DFT results

r2SCAN molecular dynamics gives the recoil ejection of Cl from the surface of rearranged form of amorphous SiO2 with OH, then modified (added HCl: 2.8 per nm²) (kick along the outward normal to the Cl atom, which has no covalent bonds to the surface and lies 0.25 Å below the highest atom, 1.45 nm² cell at 0 K, one trajectory after a recoil of 1.915 eV) (remark: may be off, as the trajectory didn't conserve energy well; a learned potential made the glass) an angle of its flight from the normal (as the HCl comes clear) of 53 degrees, a kinetic energy of its lateral motion (as the HCl comes clear) of 0.20 eV, a kinetic energy of its rotation and vibration (as the HCl comes clear) of 0.02 eV, a kinetic energy of the slab (as the HCl comes clear) of 0.34 eV and a largest displacement in the slab (as the HCl comes clear) of 2.31 Å.